First-principles data

| formula | system | theory | result |
|---|---|---|---|
| gaseous Al(OiPr) | name: isopropoxoaluminium | ωB97M-V//ωB97X-D3(BJ) | Al 3s contribution to the orbital from which the electron is removed in vertical ionisation 74 %; Al 3p contribution to the orbital from which the electron is removed in vertical ionisation 14 %; r.m.s. radius of the orbital that loses an electron on vertical ionisation 1.6 Å |
| gaseous AlCp | name: (cyclopentadienyl)aluminium | ωB97M-V//ωB97X-D3(BJ) | Al 3s contribution to the orbital from which the electron is removed in vertical ionisation 75 %; Al 3p contribution to the orbital from which the electron is removed in vertical ionisation 15 %; C 2p contribution to the orbital from which the electron is removed in vertical ionisation 7 %; r.m.s. radius of the orbital that loses an electron on vertical ionisation 1.8 Å |
| gaseous Al(NMe2)2 | name: bis(dimethylamido)aluminium | ωB97M-V//ωB97X-D3(BJ) | Al 3s contribution to the orbital from which the electron is removed in vertical ionisation 37 %; Al 3p contribution to the orbital from which the electron is removed in vertical ionisation 32 %; N 2p contribution to the orbital from which the electron is removed in vertical ionisation 15 %; N 2s contribution to the orbital from which the electron is removed in vertical ionisation 4 %; C 2p contribution to the orbital from which the electron is removed in vertical ionisation 4 %; proportion of the orbital losing an electron on vertical ionization that is not described by the free atoms' occupied shells 5 % |